DFT results

Formula & Symmetry & Case & Method & Calculated band gap [eV] \\
\hline
cesium aluminate & Fd-3m, No. 227 & - & HSE & 6.14 \\
ScZrSe$_2$ (scandium zirconium selenide) & R-3m, No. 166 & spin-unpolarized & r²SCAN & 0.00 \\
K$_3$OBr & Pm-3m, No. 221 & - & r2SCAN+rVV10 & 1.32 \\
PbZn$_7$Ga$_{16}$Ge$_8$N$_{32}$ & I-42m, No. 121 & - & r2SCANh & 1.24 \\
Ag2MgSiTe4 & I-42m, tetragonal & - & r2SCANh & 1.52 \\
Sr$_2$Bi$_2$Te$_5$ (strontium bismuth telluride) & P-3m1, No. 164 & - & HSE & 1.09 \\
monoclinic AlNbO4 & C2/m & - & HSE & 5.12 \\
Pb$_7$Ni$_8$SnI$_8$O$_{48}$ & C2, No. 5 & - & HSE & 1.95 \\